Calculated properties

At the DD-PBE0 on r2SCAN geometries level, an Ir atom dissolved interstitially in amorphous Na2Si2O5 (charge state q = 0, arithmetic mean over cells) (remark: not checked against measurements; a learned potential made the glass) shows an energy barrier to migrate 10 Å from the most stable site of 2.57 eV.

At the PBE0-D3(BJ)//ωB97X-D3(BJ) level, the gas-phase dissociative electron attachment e⁻ + SiCl3(hmds) → SiCl3 + hmds⁻ (hmds: bis(trimethylsilyl)amido) (remark: not checked against measurements) shows a thermochemical threshold at 0 K of 2.20 eV.

At the LAK on r2SCAN geometries level, Sb-substituted InGaZnO4 (R3m, 25% of the Zn sublattice, 3.1×10²¹ cm⁻³) (crystal with Ga and Zn in separate layers, neutral periodic doping, lattice not relaxed after doping (undoped r2SCAN), site symmetry 1, without SOC) (remark: not checked against measurements; the host is distorted throughout the cell; another form is close in energy, and other methods may prefer it) shows an EF − EC (undoped host with the same number of electrons in jellium) of 1.961 eV.

At the r2SCAN+rVV10 level, the band of the bend of CH bonded to two C and Ru (mixed with the bend of CH bonded to two C; the 2nd highest in wavenumber of 6 such; one mode per cell) at the reacting site before the step C5H5* + H* → CpH (earlier: CpH dissociates at a bond to H) on bare Ru(0001) (1.0 nm² cell) (remark: such values missed their lab check in r2SCAN+rVV10) shows a vibrational frequency in the harmonic approximation of 1239 cm⁻¹ and a harmonic vibrational frequency upon H-to-D isotopic substitution of 970 cm⁻¹.

At the PBEsol with a finer k-mesh on r2SCAN+rVV10 geometries level, a shorted capacitor of wurtzite Al0.67Sc0.33N (0001) between Ti-ended TiN(111) electrodes (8 cation planes thick, ordered alloy with zigzag chains of the rarer cation, rock-salt TiN strained to fit the film, abrupt single-domain model, with Hf in place of all the outermost cations at its top interface, polarized away from the top interface) (remark: the same calculation in HSE06 missed its lab check; the electrode is strained by up to 5.6%) shows an electron injection barrier at the electrode from which the polarization points away of 0.57 eV, an electron injection barrier at the electrode to which the polarization points of 1.55 eV, a φBp at the interface where P points from the electrode into the film of 2.37 eV and a Φp (P pointing toward the interface) of 1.39 eV.

According to PBEsol on r2SCAN geometries, Mn on Ru's site in Ru2Al3 (space group I4/mmm) (remark: not checked against measurements) has a Mn impurity formation energy, referenced to bulk Mn and bulk Ru of 1.15 eV.

According to r2SCAN+rVV10, a gain peak (mostly the Si-H stretch of SiH bonded to three Si) in the infrared difference spectrum (after less before, reacting groups only, field normal to the surface, 20 cm-1 line width) of the step AsH3(g) → AsH2* + H* (at an adatom and the nearest rest atom (bare Si and bare Si)) on 2×2 adatom structure of clean Si(111) (1.5 nm² supercell) (remark: the product may have lower forms) has a vibrational frequency in the harmonic approximation of 2153 cm⁻¹.

According to r2SCAN+rVV10, the band of the N-H stretch of weakly hydrogen-bonded NH bonded to two Si (the higher in wavenumber of 2 such; one mode per cell) at the reacting site before the step N-HfCl3* + NH3 → N-HfCl2(NH2)* + HCl (earlier: HfCl4 binds at N-H and loses Cl as HCl) on β-Si3N4(0001) with 6.0 NH2/nm² and 6.0 NH/nm² (1.5 nm² supercell) (remark: not checked against measurements) has an IR intensity per cell with the field normal to the surface of 13 km/mol.

At the r2SCAN on HSE06 geometries level, the point defect Os_Si in 4H-CSi (4H polytype, charge +2, spin 1, on the quasi-cubic site of Si, about C3v symmetry, nucleus: C with 4 Si at 1.88 to 1.89 Å, 4.8 Å from the atom with the most spin, mean of 3 alike) (remark: in a test radical the isotropic part was over 25% off the all-electron value) shows a carbon-13 contact hyperfine coupling of 1.83 MHz and a ¹³C anisotropic hyperfine parameter b (A∥ = a + 2b) of 0.68 MHz.

According to PBEsol ΔSCF on r2SCAN+rVV10 geometries, a Si atom (bonded to 4 Br, and to Ir of the surface) of intact adsorbed SiBr4 on clean (111) surface of iridium (areal coverage of 0.98 per square nanometer) (remark: not checked against measurements; at best metastable, as a reacted form is lower) has a XPS chemical shift of Si 2p3/2 vs. Si bonded to 4 Br in SiBr4(g) (adsorbate-free surface work function added) of -2.72 eV.

According to rev-vdW-DF2, an adlayer of NO on the Al-terminated (110) facet of ZrAl3 in the D0₂₃ structure (1.47 nm² surface supercell) (remark: not checked against measurements; at best metastable in rev-vdW-DF2) has a ΔE_ads per adsorbate (mean, 0.7 nm^-2, negative = exothermic) of -3.22 eV and a ΔE_ads per adsorbate (mean, 2.7 nm^-2, negative = exothermic) of -3.07 eV.

At the r²SCAN level, the point defect O_i in o-HfO2 (space group Pca21, no. 29) (μ_tot(q = 0) = 0 μB, μ_tot(q = -1) = 1 μB) (remark: one charge is never the lowest (negative U); this method missed its lab check) shows an acceptor ionization energy (0/-) of 1.86 eV and a (0/-) acceptor level below the conduction band of 3.07 eV.

At the RPBE ΔSCF on r2SCAN+rVV10 geometries level, a C atom (bonded to 3 H and C; C-C 1.49 Å) of intact adsorbed acetylacetone (enol) on clean (111) surface of platinum (areal coverage of 0.94 per square nanometer) (remark: not checked against measurements) shows a core-level C 1s binding-energy shift (relative to C bonded to 3 H and C in gaseous Hacac, 1.49 Å from its heavy neighbour, after adding the adsorbate-free surface's work function) of -1.05 eV.

At the LAK ΔSCF on r2SCAN geometries level, the O atom (of those within 4 Å) whose 1s level changes most at an O vacancy (charge 0) in amorphous multicomponent oxide with In, Ga and Zn cations in a mole ratio of 3:2:1 (remark: not checked against measurements; a learned potential made the glass; some sites may ionize in a larger cell; some sites aren't minima in HSE06; some sites include a lasting rearrangement of the glass) shows an O 1s core-level shift (CLS) averaged over the 7 sites with 1 In, 1 Ga and 1 Zn as bonded neighbours, referenced to the mean O binding energy in the defect-free film of -0.14 eV.

According to r2SCAN on PBEsol geometries, randomly placed La atoms on Si sites in LaSi2 (space group I41/amd) (6.2 per 100 lattice sites, or 9% of the Si sites) (remark: from only two cells; the lattice partly rebuilt itself on relaxing; a cell changed shape, which a film might not allow) has a density of states at the Fermi level of 0.50 states/(eV atom).

According to HSE06 ΔSCF on r2SCAN geometries, an In atom (with a share of the trapped electrons; neighbours O at 2.11, 2.13 and 2.13 Å; nearest metal Ga at 2.63 Å; 1.46 Å from the defect) at an O vacancy (charge 0; the missing O was bonded to 2 In and 1 Ga; nearest metals In at 1.5 Å, Ga at 1.7 Å, Zn at 2.5 Å, In at 2.7 Å and Ga at 3.0 Å) in reduced-density amorphous InGaZnO4 (ρ = 4.75 g cm⁻³) (remark: not checked against measurements; a learned potential made the glass; includes a lasting rearrangement of the glass) has an In 3d BE shift vs. mean In BE of the defect-free film of -0.10 eV.